First-principles data

rev-vdW-DF2 + harmonic transition-state theory predicts that outward migration of hydrogen at the Si/Ti-terminated (210) surface of TiSi (axes b < c < a, the most weakly bound atom of an adsorbed layer of 10.3 H atoms/nm² (10 per cell), with the others left on the surface, from its most stable site up to 2.15 Å deep to that on the surface, no tunneling) (remark: not checked against measurements; the saddle leads to a state with another adatom moved) has a log10 of the rate constant in s⁻¹ (200 °C) of 6.3, a log10 of the rate constant in s⁻¹ (300 °C) of 7.5 and a log10 of the rate constant in s⁻¹ (400 °C) of 8.4.

rev-vdW-DF2 + harmonic transition-state theory gives H out-diffusion at the Al-terminated γ-TiAl(110) surface (indices of the four-atom cell, the most weakly bound atom of an adsorbed layer of 10.2 H atoms/nm² (7 per cell), with the others left on the surface, from its most stable site 2.15 to 5 Å deep to that up to 2.15 Å deep, no tunneling) (remark: not checked against measurements) a log10 of the rate constant in s⁻¹ (200 °C) of 6.5, a log10 of the rate constant in s⁻¹ (300 °C) of 7.6 and a log10 of the rate constant in s⁻¹ (400 °C) of 8.3.

r²SCAN+rVV10 + harmonic transition-state theory on rescaled rev-vdW-DF2 geometries and vibrations predicts that C in-diffusion at Ni/Si-terminated NiSi(010) (b < a < c setting, 1.7 C/nm², from the most stable surface site to the most stable site within 2.15 Å of the surface) (remark: not checked against measurements; the saddle leads to a state with a displaced host atom) has a log10 of the rate constant in s⁻¹ (200 °C) of -2.4, a log10 of the rate constant in s⁻¹ (300 °C) of 0.3 and a log10 of the rate constant in s⁻¹ (400 °C) of 2.2.

BEEF-vdW + harmonic transition-state theory on rescaled rev-vdW-DF2 geometries and vibrations predicts that B out-diffusion at the stepped Rh(211) surface (boron at 1.4 atoms per nm², moving from its lowest energy minimum at depths of 2.15 to 4.3 Å to its lowest at depths up to 2.15 Å) (remark: not checked against measurements) has a log10 of the rate constant in s⁻¹ (200 °C) of -5.5, a log10 of the rate constant in s⁻¹ (300 °C) of -2.2 and a log10 of the rate constant in s⁻¹ (400 °C) of 0.1.

BEEF-vdW + harmonic transition-state theory on rescaled rev-vdW-DF2 geometries and vibrations gives N in-diffusion at Al/Ni-terminated NiAl(110) (5.7 at./nm² of adsorbed N (4 per simulation cell), surface-to-subsurface migration of the weakest-bound atom between its most stable sites, final depth up to 2.15 Å, others as surface spectators) (remark: not checked against measurements) a log10 of the rate constant in s⁻¹ (200 °C) of -3.5, a log10 of the rate constant in s⁻¹ (300 °C) of -0.6 and a log10 of the rate constant in s⁻¹ (400 °C) of 1.4.

RPBE + harmonic transition-state theory on rescaled rev-vdW-DF2 geometries and vibrations predicts that inward N diffusion at stepped Ru(10-15) (N coverage 9.9 nm⁻² (10 per cell), least strongly bound atom, lowest-energy subsurface site at depth ≤ 2.15 Å → lowest-energy site at depth 2.15–4.3 Å, others stay on the surface) (remark: not checked against measurements) has a log10 of the rate constant in s⁻¹ (200 °C) of -6.5, a log10 of the rate constant in s⁻¹ (300 °C) of -3.1 and a log10 of the rate constant in s⁻¹ (400 °C) of -0.7.

rev-vdW-DF2 + harmonic transition-state theory gives outward migration of H at the tetragonal MoSi<sub>2</sub>(110) surface with mixed Mo/Si termination (9.3×10¹⁴ H atoms/cm² adlayer (5 per cell), weakest-bound atom, others on the surface, most stable site 2.15–4.3 Å deep → most stable site ≤ 2.15 Å deep, no tunneling correction) (remark: not checked against measurements) a log10 of the rate constant in s⁻¹ (200 °C) of 8.4, a log10 of the rate constant in s⁻¹ (300 °C) of 9.2 and a log10 of the rate constant in s⁻¹ (400 °C) of 9.8.

r²SCAN+rVV10 + harmonic transition-state theory on rescaled rev-vdW-DF2 geometries and vibrations gives inward diffusion of O at the Ti(0001) surface (1.9 O atoms/nm², from its most stable site up to 2.15 Å deep to that 2.15 to 4.3 Å deep) (remark: the same calculation in rev-vdW-DF2 missed its lab check; magnetic, but relaxed without spin; a lower route may have been missed) a log10 of the rate constant in s⁻¹ (200 °C) of -3.9, a log10 of the rate constant in s⁻¹ (300 °C) of -0.9 and a log10 of the rate constant in s⁻¹ (400 °C) of 1.2.

BEEF-vdW + harmonic transition-state theory on rescaled rev-vdW-DF2 geometries and vibrations gives migration of the N atom deeper into ScSi at its Sc-terminated (010) surface (axes c < a < b, the most weakly bound atom of an adsorbed layer of 10.3 N atoms/nm² (6 per cell), with the others left on the surface, from its most stable site up to 2.15 Å deep to that 2.15 to 4.3 Å deep) (remark: not checked against measurements) a log10 of the rate constant in s⁻¹ (200 °C) of -0.6, a log10 of the rate constant in s⁻¹ (300 °C) of 1.8 and a log10 of the rate constant in s⁻¹ (400 °C) of 3.5.